{"compound": "Pd3Ca2 (001)", "space_group": "Cmce", "method": "r2SCAN", "work function φ [eV]": 2.89}
{"compound": "GaSmCa (11-22)", "space_group": "P6_3/mmc", "method": "r2SCAN", "work function φ [eV]": 2.72}
{"compound": "Sc2N", "space_group": "R-3m", "system": "(10-17) surface", "method": "r2SCAN", "work function φ [eV]": 3.02}
{"compound": "AlHf4P (112)", "space_group": "I422", "method": "r2SCAN+rVV10", "work function φ [eV]": 3.77}
{"compound": "TlSc3N (111)", "space_group": "Pm-3m", "method": "r2SCAN", "work function φ [eV]": 4.25}
{"compound": "PtIr7 (110)", "space_group": "Fm-3m", "method": "r2SCAN", "work function φ [eV]": 5.19}
{"compound": "TiCoB3", "space_group": "Cmcm", "system": "(010) surface, no spin", "method": "r2SCAN", "work function φ [eV]": 5.01}
{"compound": "GaFe6 (0001)", "space_group": "R-3m", "method": "r2SCAN", "work function φ [eV]": 4.44}
{"compound": "HfTe4 (210)", "space_group": "P4/mcc", "method": "r2SCAN+rVV10", "work function φ [eV]": 4.62}
{"compound": "MgCa2 (100)", "space_group": "Pnma", "method": "r2SCAN+rVV10", "work function φ [eV]": 2.81}
{"compound": "Co2PrGe2 (001)", "space_group": "I4/mmm", "system": "without spin polarization", "method": "r2SCAN", "work function φ [eV]": 2.03}
{"compound": "CrTlTe2 (0001)", "space_group": "P-3m1", "method": "r2SCAN", "work function φ [eV]": 3.32}